Calculated properties

elementary step CH3CHCH* + * → CH3CCH* + H* on Ru(0001) by rev-vdW-DF2 -> C-H distance in the transition state (breaking bond) 1.53 Å, magnitude of the transition state's imaginary frequency (rigid slab) 750 cm-1, net Bader charge on the adsorbate in the transition state -0.46 e, zero-point correction to the forward barrier -0.11 eV